- Rh in Fm-3m, solute Mo on the (111) surface, unreconstructed, with the B step (close-packed, with a triangular microfacet), on the vicinal (332) surface with terraces 12.3 Å wide, one Mo per 8.0 Å of step, with Mo as an adatom on the terrace, in an hcp hollow: GGA-PBEsol (remark: converged only to about 0.04 eV) work function minus that of the bare surface -0.60 eV
- copper (Cu) in Fm-3m, Bi solute atom at the (111) surface, unreconstructed stepped (332) surface, 11.7 Å wide terraces, close-packed B steps with triangular microfacets, decorated with one Bi adatom every 7.6 Å along the edge: GGA-PBEsol (remark: converged only to about 0.04 eV) work function minus that of the bare surface -0.11 eV
- molybdenum (Mo) in Im-3m, Pt solute atom at the (110) surface, Pt incorporated in the step-edge row by replacing one Mo, Pt–Pt spacing 8.1 Å along the step, steps running along [1-11] between 11.5 Å terraces on non-reconstructed vicinal (5 4 -1): GGA-PBEsol (remark: converged only to about 0.04 eV) work function minus that of the bare surface 0.05 eV
- ruthenium metal (Ru) in P63/mmc, W solute atom at the (0001) surface, close-packed A step (square-faceted riser), non-reconstructed (01-19) vicinal with terraces of mean width 10.5 Å bounded alternately by A and B steps, W dopant on an outermost-layer Ru site midway between steps, line density 1 per 8.1 Å of step: GGA-PBEsol (remark: converged only to about 0.04 eV) work function minus that of the bare surface 0.00 eV
- cobalt (Co) in Fm-3m, C adatom on the (111) surface, C in a mid-terrace hcp site on unreconstructed vicinal (332), coordinated to 3 terrace Co, close-packed B-type steps (triangular microfacet), terrace width 11.3 Å, one C per 7.3 Å of step: GGA-PBEsol (remark: converged only to about 0.04 eV) work function minus that of the bare surface 0.09 eV